orthorhombic Mg2ZnO3 [Cmc2_1, No. 36] by r2SCAN => absolute value of eQV_zz/h at the zinc nucleus 3.50 MHz, Zn NQR frequency ν_NQR (highest line) 1.05 MHz
LaRh2GaGe [I4mm] by r2SCAN => absolute value of eQV_zz/h at the germanium nucleus 20.0 MHz, Ge NQR frequency ν_NQR (highest line) 3.33 MHz
trigonal MgAl2Ge2 [P-3m1, No. 164] by r2SCAN => absolute value of eQV_zz/h at the aluminum nucleus 1.99 MHz, Al NQR frequency ν_NQR (highest line) 0.598 MHz, electric field gradient Vzz at Ge 3.06 ×10²¹ V/m², quadrupole asymmetry parameter for germanium 0.00, absolute value of eQV_zz/h at the germanium nucleus 14.5 MHz, Ge NQR frequency ν_NQR (highest line) 2.41 MHz
tetragonal Hf2MoRu [P4/mmm, No. 123] by r2SCAN => absolute value of eQV_zz/h at the molybdenum nucleus 1.36 MHz, Mo NQR frequency ν_NQR (highest line) 0.408 MHz, electric field gradient Vzz at Ru 3.58 ×10²¹ V/m², quadrupole asymmetry parameter for ruthenium 0.00, absolute value of eQV_zz/h at the ruthenium nucleus 39.8 MHz, Ru NQR frequency ν_NQR (highest line) 11.9 MHz
trigonal BaSc2S3 [P-3m1, No. 164] by r2SCAN => absolute value of eQV_zz/h at the scandium nucleus 1.37 MHz, Sc NQR frequency ν_NQR (highest line) 0.294 MHz
CoGa2IrO8 [Cmmm] by r²SCAN+U => absolute value of eQV_zz/h at the gallium nucleus 15.3 MHz, Ga NQR frequency ν_NQR (highest line) 8.05 MHz
TiCu2P2 [P-3m1] by r2SCAN => absolute value of eQV_zz/h at the copper nucleus 2.14 MHz, Cu NQR frequency ν_NQR (highest line) 1.07 MHz, electric field gradient Vzz at P 1.08 ×10²¹ V/m², quadrupole asymmetry parameter for phosphorus 0.00
BaTaVO6 [P3] by r2SCAN => absolute value of eQV_zz/h at the tantalum nucleus 966 MHz, Ta NQR frequency ν_NQR (highest line) 207 MHz, electric field gradient Vzz at V 0.36 ×10²¹ V/m², quadrupole asymmetry parameter for vanadium 0.00, absolute value of eQV_zz/h at the vanadium nucleus 0.451 MHz, V NQR frequency ν_NQR (highest line) 0.097 MHz
BaRuCl6 [C2/c] by r²SCAN+rVV10 => absolute value of eQV_zz/h at the ruthenium nucleus 187 MHz, Ru NQR frequency ν_NQR (highest line) 56.1 MHz
orthorhombic LiSr2AlSi2 [Ibam, No. 72] by r2SCAN => absolute value of eQV_zz/h at the strontium nucleus 17.7 MHz, Sr NQR frequency ν_NQR (highest line) 2.71 MHz, electric field gradient Vzz at Al 0.79 ×10²¹ V/m², quadrupole asymmetry parameter for aluminum 0.70, absolute value of eQV_zz/h at the aluminum nucleus 2.79 MHz, Al NQR frequency ν_NQR (highest line) 0.777 MHz
triclinic TaBrCl4 [P-1, No. 2] by r²SCAN+rVV10 => absolute value of eQV_zz/h at the bromine nucleus 217 MHz, Br NQR frequency ν_NQR (highest line) 110 MHz
tetragonal Ba2ScAg3Bi4 [P-4m2, No. 115] by r²SCAN+rVV10 => absolute value of eQV_zz/h at the scandium nucleus 0.361 MHz, Sc NQR frequency ν_NQR (highest line) 0.077 MHz
monoclinic CsKCuCl4 [P2_1/m, No. 11] by r²SCAN+U+rVV10 => absolute value of eQV_zz/h at the potassium nucleus 2.06 MHz, K NQR frequency ν_NQR (highest line) 1.03 MHz, electric field gradient Vzz at Cu -18.1 ×10²¹ V/m², quadrupole asymmetry parameter for copper 0.14, absolute value of eQV_zz/h at the copper nucleus 96.2 MHz, Cu NQR frequency ν_NQR (highest line) 48.3 MHz
monoclinic CrGeS3 [P2_1/m, No. 11] by r²SCAN+rVV10 => absolute value of eQV_zz/h at the germanium nucleus 13.4 MHz, Ge NQR frequency ν_NQR (highest line) 2.19 MHz
K2RuOs3O12 [C2] by r2SCAN => absolute value of eQV_zz/h at the ruthenium nucleus 10.2 MHz, Ru NQR frequency ν_NQR (highest line) 2.72 MHz
tetragonal HfTiCu [P4/mmm, No. 123] by r2SCAN => absolute value of eQV_zz/h at the titanium nucleus 0.698 MHz, Ti NQR frequency ν_NQR (highest line) 0.150 MHz
1:2 ordered perovskite barium calcium niobate by r2SCAN => absolute value of eQV_zz/h at the niobium nucleus 11.3 MHz, Nb NQR frequency ν_NQR (highest line) 1.88 MHz
LaRuSn2 [Cmcm] by r2SCAN => absolute value of eQV_zz/h at the ruthenium nucleus 53.0 MHz, Ru NQR frequency ν_NQR (highest line) 14.3 MHz, electric field gradient Vzz at Sn 15.9 ×10²¹ V/m², quadrupole asymmetry parameter for tin 0.25
rhombohedral CuSbAsTe [R-3m, No. 166] by r²SCAN+rVV10 => absolute value of eQV_zz/h at the antimony nucleus 168 MHz, Sb NQR frequency ν_NQR (highest line) 50.4 MHz, electric field gradient Vzz at As -2.71 ×10²¹ V/m², quadrupole asymmetry parameter for arsenic 0.00, absolute value of eQV_zz/h at the arsenic nucleus 20.4 MHz, As NQR frequency ν_NQR (highest line) 10.2 MHz
monoclinic RbK3Na2I6 [C2/m, No. 12] by r²SCAN+rVV10 => absolute value of eQV_zz/h at the sodium nucleus 0.243 MHz, Na NQR frequency ν_NQR (highest line) 0.129 MHz
tetragonal TiTaN [P4/mmm, No. 123] by r2SCAN => absolute value of eQV_zz/h at the tantalum nucleus 790 MHz, Ta NQR frequency ν_NQR (highest line) 169 MHz, electric field gradient Vzz at N 0.51 ×10²¹ V/m², quadrupole asymmetry parameter for nitrogen 0.00, absolute value of eQV_zz/h at the nitrogen nucleus 0.252 MHz, N NQR frequency ν_NQR (highest line) 0.189 MHz
hexagonal LaY6Sc2 [P-62m, No. 189] by r2SCAN => absolute value of eQV_zz/h at the scandium nucleus 0.603 MHz, Sc NQR frequency ν_NQR (highest line) 0.129 MHz
orthorhombic ordered Mg7Ga0.5Al0.5 [Amm2, No. 38] by r2SCAN => absolute value of eQV_zz/h at the aluminum nucleus 4.14 MHz, Al NQR frequency ν_NQR (highest line) 1.23 MHz
triclinic CaCr2F12 [P-1, No. 2] by r²SCAN+U+rVV10 => absolute value of eQV_zz/h at the chromium nucleus 36.9 MHz, Cr NQR frequency ν_NQR (highest line) 19.7 MHz